Formula; Symmetry; System; Method; Remark; Electron band mass [m0]
Ga3PAs2; Cc, #9; -; DFT-r2SCAN; -; 0.08
SrFI; P6_3/mmc, #194; -; revPBE; -; 0.38
TiHf2O6; Immm, #71; -; rSCAN; doubtful; 2.75
scheelite-type lead tungsten oxide; I4_1/a, #88; at p = 6 GPa; DFT-r2SCAN; -; 0.99
Ba2TiPbO6; Amm2; -4.5% uniaxial strain along [100], other dimensions held; DFT-PBEsol; -; 0.78
GeSi7C8; R3m, #160; -; DFT-PBEsol; -; 0.44
NaP2BiSe6; P2_1, #4; biaxial ε∥ = -0.5%, (001) plane; DFT-PBE; doubtful; 1.22
Ga4TeSe2S; P3m1, #156; -; PBEsol+D3(BJ); -; 0.11
BaSrTi2O6 (BST 50/50); Amm2, #38; -; rev-vdW-DF2; -; 0.63
Ba2SrSi6N2O12; P3; -; DFT-r2SCAN; -; 0.51
Al2Ga3InN6; P3m1, #156; biaxial ε∥ = -0.75%, (0001) plane; DFT-PBEsol; -; 0.21
H2SeO4; P2_12_12_1, #19; under uniaxial strain of -0.5% in the [010] direction; DFT (LDA); -; 0.61
Sn5CdS6; Pm, #6; -; rVV10; -; 0.34
cubic lead(II) titanate; Pm-3m, #221; -; WC; doubtful; 0.65
AlInGaN3; C2/m, #12; -; DFT-PBEsol; doubtful; 0.30
Li6TeO6; R-3; +1.2% biaxial strain in the (0001) plane; DFT-PBE; -; 0.73